clean W(110) surface, tetrakis(dimethylamido)hafnium adsorbed on a full inhibitor layer of ethanol (bound by EtOH → C2H5O* + ½ H2; 6.7 per nm²), 1.48 nm² cell / r2SCAN+rVV10 / closest approach of the molecule's Hf to any inhibitor H atom: 3.27 Å / height of the precursor Hf atom above the topmost heavy atom of the undisturbed layer: 3.2 Å / Bader net charge of the adsorbate: 0.02 e
bare Ru(0001), HfCl4 adsorbed on a full inhibitor layer of trimethylamine (bound by NMe3 → C3H8N* + ½ H2; 3.2 per nm²), 1.57 nm² cell / r2SCAN+rVV10 (remark: it binds more strongly between the inhibitors) / closest approach of the molecule's Hf to any inhibitor H atom: 3.32 Å / height of the precursor Hf atom above the topmost heavy atom of the undisturbed layer: 3.0 Å / Bader net charge of the adsorbate: -0.09 e
clean Cu(111) surface, (cyclopentadienyl)tris(dimethylamido)hafnium adsorbed on a full inhibitor layer of butylphosphonic acid (bound by BuPO3H2 → PC4H10O3* + ½ H2; 5.4 per nm²), less one molecule per cell,, 1.48 nm² cell / r2SCAN+rVV10 (remark: the reference layer relaxed to a lower form) / closest approach of the molecule's Hf to any inhibitor H atom: 3.27 Å / height of the precursor Hf atom above the topmost heavy atom of the undisturbed layer: 3.5 Å / Bader net charge of the adsorbate: 0.01 e